Simulation summary

| Formula | Symmetry | Method | Result |
|---|---|---|---|
| ScAsS3 | #11 | PET-MAD-S 1.6+D3(BJ) (machine-learned potential) | arithmetic mean of the Voigt and Reuss shear moduli 19.11 GPa; E_VRH 48.35 GPa; largest normal-mode wavenumber at the simulation cell's Brillouin-zone center 363.5 cm⁻¹; polycrystalline Poisson's ratio ν (Hill average) 0.265 |
| Cd2STe | #122 | PET-OMat-S+D3(BJ) (machine-learned potential) | arithmetic mean of the Voigt and Reuss shear moduli 12.98 GPa; E_VRH 35.65 GPa; elastic modulus C11 57.05 GPa; elastic modulus C12 41.91 GPa; elastic modulus C13 42.24 GPa; elastic modulus C33 55.42 GPa |
| RbAgPtF6 | P312 | SevenNet-0 (machine-learned potential) | arithmetic mean of the Voigt and Reuss shear moduli 6.39 GPa; E_VRH 17.35 GPa; elastic modulus C11 38.50 GPa; elastic modulus C12 27.41 GPa; elastic modulus C13 14.89 GPa; elastic modulus C33 17.88 GPa |
| Sc8BiSb3S4 | #42 | PET-OMAD-S (machine-learned potential) | arithmetic mean of the Voigt and Reuss shear moduli 44.77 GPa; E_VRH 112.0 GPa; largest normal-mode wavenumber at the simulation cell's Brillouin-zone center 285.4 cm⁻¹; ΔE_mix vs. Pmmn Sc2SbS and Pmmn Sc2BiS 1.862 meV per atom; polycrystalline Poisson's ratio ν (Hill average) 0.251; longitudinal sound velocity v_l (polycrystalline) 5.093 km/s |
| RbNaCuP | #11 | MACE-MPA-0 (machine-learned potential) | arithmetic mean of the Voigt and Reuss shear moduli 9.93 GPa; E_VRH 25.26 GPa; polycrystalline Poisson's ratio ν (Hill average) 0.272; longitudinal sound velocity v_l (polycrystalline) 3.186 km/s; shear sound speed (polycrystalline) 1.783 km/s; Debye temperature Θ_D from the average sound velocity 197.0 K |
| BeNaAgSnSe4 | #82 | PET-OMAD-S (machine-learned potential) | arithmetic mean of the Voigt and Reuss shear moduli 12.94 GPa; E_VRH 35.50 GPa; largest normal-mode wavenumber at the simulation cell's Brillouin-zone center 504.1 cm⁻¹; ΔE_mix vs. I-42m BeAg2SnSe4 and I-42m BeNa2SnSe4 8.211 meV per atom; polycrystalline Poisson's ratio ν (Hill average) 0.372 |
| LaYInGa | F-43m | MACE-MPA-0 (machine-learned potential) | arithmetic mean of the Voigt and Reuss shear moduli 20.05 GPa; E_VRH 53.54 GPa; elastic modulus C11 69.51 GPa; elastic modulus C12 46.47 GPa; elastic modulus C44 29.05 GPa; polycrystalline Poisson's ratio ν (Hill average) 0.335 |
| Fe5CoPtNi5 | #8 | EAM (force field) | arithmetic mean of the Voigt and Reuss shear moduli 51.43 GPa; E_VRH 139.0 GPa; largest normal-mode wavenumber at the simulation cell's Brillouin-zone center 302.3 cm⁻¹; polycrystalline Poisson's ratio ν (Hill average) 0.351; longitudinal sound velocity v_l (polycrystalline) 4.716 km/s; shear sound speed (polycrystalline) 2.258 km/s |
| TlAu3O6 | #12 | SevenNet-0+D3(BJ) (machine-learned potential) | arithmetic mean of the Voigt and Reuss shear moduli 20.04 GPa; E_VRH 54.59 GPa; polycrystalline Poisson's ratio ν (Hill average) 0.362 |
| In4PAsBi2 | #38 | optPBE-vdW | arithmetic mean of the Voigt and Reuss shear moduli 15.15 GPa; E_VRH 40.09 GPa; largest normal-mode wavenumber at the simulation cell's Brillouin-zone center 244.6 cm⁻¹; polycrystalline Poisson's ratio ν (Hill average) 0.323; longitudinal sound velocity v_l (polycrystalline) 3.113 km/s; shear sound speed (polycrystalline) 1.592 km/s |
| Ga2TeSe | P2/m | rev-vdW-DF2 | arithmetic mean of the Voigt and Reuss shear moduli 15.65 GPa; E_VRH 39.27 GPa; largest normal-mode wavenumber at the simulation cell's Brillouin-zone center 284.6 cm⁻¹; polycrystalline Poisson's ratio ν (Hill average) 0.254 |
| Ru4Rh3Co5 | #156 | PET-OMat-S (machine-learned potential) | arithmetic mean of the Voigt and Reuss shear moduli 118.8 GPa; E_VRH 301.5 GPa; elastic modulus C11 394.4 GPa; elastic modulus C12 136.1 GPa; elastic modulus C13 121.0 GPa; elastic modulus C33 408.7 GPa |